Formula & Symmetry & Theory & Colour CIELAB (L*) & Colour CIELAB (a*) & Colour CIELAB (b*) & Colour CIELAB (C*) \\
\hline
Mg5Rh6Al & Immm & r2SCAN & 78 & 2 & 4 & 4 \\
Ti$_{2}$Pt$_{9}$Ge & P4/mmm, tetragonal & r2SCAN & 82 & -1 & -2 & 3 \\
ZrNi$_{2}$P$_{2}$ & I4/mmm, tetragonal & r2SCAN & 77 & 0.00 & 3 & 3 \\
LaY$_{3}$Mg$_{2}$ & P4/mmm, tetragonal & r2SCAN & 81 & -1 & -2 & 2 \\
Sr$_{2}$ZnIn$_{3}$ & Pmm2, orthorhombic & r2SCAN & 81 & 6 & 16 & 17 \\
Y$_{2}$Pt$_{4}$SnGe$_{3}$ & P$\bar{4}$m2, tetragonal & r2SCAN & 74 & 5 & 7 & 8 \\
SrAu$_{4}$Sb & F$\bar{4}$3m, cubic & r2SCAN & 76 & 7 & -6 & 9 \\
marcasite-type PtBi$_{2}$ & - & r2SCAN+rVV10 & 83 & 0.00 & -2 & 2 \\
Dy3Cu4Sn4 & Immm & r2SCAN & 75 & -1 & -2 & 2 \\
Ta$_{2}$ZnGa$_{2}$Al$_{3}$ & P$\bar{4}$m2, tetragonal & r2SCAN & 74 & 2 & -3 & 4 \\
La$_{3}$YAl$_{4}$ & P4/mmm, tetragonal & r2SCAN & 82 & 4 & -4 & 5 \\
La2PdZn & P21/m & r2SCAN & 79 & 0.00 & 13 & 13 \\
CoPtZn2 & P4/mmm & r2SCAN & 83 & -1 & 4 & 4 \\
RuIr$_{4}$Ga$_{5}$ & P4/mmm, tetragonal & r2SCAN & 73 & 2 & 2 & 3 \\
Yb2Co12P7 & P-6 & r2SCAN & 77 & 1 & 3 & 3 \\
W$_{6}$AlSi & Pm$\bar{3}$, cubic & r2SCAN & 80 & -2 & -1 & 2 \\